tetragonal GeVO4 in I-4, at 300 K by r2SCAN+U => cubic forces at classical thermal displacements percent of harmonic 16, four phonon percent of heat carrying phonons scattering 38, tunnelling percent of conductivity 4
monoclinic FeNiPt3 in C2/c by r2SCAN + spin-orbit coupling => orbital moments (spins along [4 0 −1], Fe) 0.072 μB, orbital moments (spins along [4 0 −1], Ni) 0.027 μB, orbital moments (spins along b, Fe) 0.079 μB, orbital moments (spins along b, Ni) 0.014 μB
hexagonal TiVNi6 in P-6m2 by r2SCAN + spin-orbit coupling => orbital moments (spins along a, V) 0.006 μB
trigonal platinum diselenide (PtSe2) in P-3m1, on the r2SCAN structure by G0W0 from HSE06 => calculated band gap 0.93 eV; vs lab value: PtSe2 (1T, P-3m1): band gap 0.62 eV (film, bilayer, scanning tunneling spectroscopy)
rhombohedral Ge3As2Te6 in R3m, free carriers (electrons) by HSE06 + spin-orbit coupling => highest power factor over relaxation time (300 K) 13 ×10¹⁰ W/(m K² s), highest power factor over relaxation time (600 K) 15 ×10¹⁰ W/(m K² s), highest power factor over relaxation time (900 K) 19 ×10¹⁰ W/(m K² s)
orthorhombic In5As3Se3 in Pmm2 by r2SCAN+rVV10 => rms displacement along one axis at 298 K (In) 0.125 Å, rms displacement along one axis at 298 K (As) 0.115 Å, rms displacement along one axis at 298 K (Se) 0.137 Å
monoclinic Mn2Pd2Au in C2/m by r2SCAN + spin-orbit coupling => magnetic anisotropy constant 0.33 MJ/m³, magnetic anisotropy energy 0.080 meV per magnetic atom
monoclinic vanadium tetraphosphide (VP4) in C2/c by r2SCAN meta-GGA => elastic constant (C44) 23.8 GPa, elastic constant (C25) -4.5 GPa